Calculated properties

Crystal, Symmetry, Theory, Result, experimental value
RaF2, "Fm-3m, no. 225", r2SCAN+rVV10, shear modulus 22 GPa; Young's modulus 59 GPa, -
lithium niobite (LiNbO2), -, r2SCAN, bulk modulus 167 GPa, -
Zr2Ni3, Cmcm, r2SCAN, density 7.91 g/cm³; energy above competing phases 92 meV/atom; cohesive energy 5.43 eV/atom; states at Fermi level 0.548 per eV per atom, Zr2Ni3 (amorphous): density 7.81 g/cm³
Fe3Co4Si, "I4/mmm, no. 139", r2SCAN, shear modulus 121 GPa; Young's modulus 305 GPa, -